At the GGA-PBEsol level, the band of the rock of SiH3 bonded to Si (2 modes per cell) at the reacting site after the step Si2H6(g) → Si2H5* + H* (at an adatom and the nearest rest atom (bare Si and bare Si)) on clean Si(111)-2×2 with adatoms (simulation cell of 1.5 nm²) (remark: the product may have lower forms) shows an intensity-weighted average harmonic wavenumber of 473 cm^-1.
According to r2SCAN+rVV10, the band of the bend of OH bonded to Si (mixed with the motion of the slab's own bonds; Si-O stretch of OH bonded to Si; 2 modes per cell) at the reacting site before the step O-H* + SiH2I2 → O-SiH2I* + HI on SiO2(101) (α-cristobalite, 4.9 single silanols/nm²) (simulation cell of 1.6 nm²) (remark: such values missed their lab check in r2SCAN+rVV10) has an intensity-weighted average harmonic wavenumber of 982 cm^-1 and a ν̃_harm with H replaced by ²H of 770 cm^-1.